LAK on r²SCAN geometries gives an O atom (neighbours Ga at 1.86 Å (which has 4 O), Ga at 1.89 Å (5 O), Ga at 1.99 Å (4 O); 2.48 Å from the defect) at an O vacancy (charge +1; the missing O was bonded to 2 Ga and 1 Zn; nearest metals Ga at 1.6 Å, Zn at 1.8 Å, Ga at 3.1 Å, Zn at 3.3 Å and Ga at 3.5 Å) in a-GaZnO (Ga:Zn = 2:1) (remark: not checked against measurements; a learned potential made the glass; this form is never the stable one in HSE06) an oxygen-17 isotropic hyperfine coupling (HFC) of -131 MHz, a smallest-magnitude principal component of the oxygen-17 hyperfine interaction of -116 MHz, a principal ¹⁷O hyperfine coupling constant of intermediate magnitude of -116 MHz and a largest-magnitude principal value of the ¹⁷O hyperfine tensor of -161 MHz.